DFT results

cubic Au4GeSb3 in Pm-3m / GGA-PBEsol / E_f: 0.0 eV per atom
Y5PAs4 in Immm / r²SCAN / mean density of states in a window of roughly ±0.2 eV centred on EF: 0.075 states/eV per atom
Hf2ScN in P63/mmc, +3% biaxial strain in the (10-10) plane, other dimensions held / r²SCAN / mean NN distance: 2.500 Å / minimum distance from Hf to its nearest neighbors: 2.252 Å / longest Hf–neighbour distance in the first coordination sphere: 2.293 Å
triclinic Br4SW in P-1, at p = 1 GPa / r²SCAN+D3(BJ) (remark: doubtful) / electron effective mass: 3.23 m_0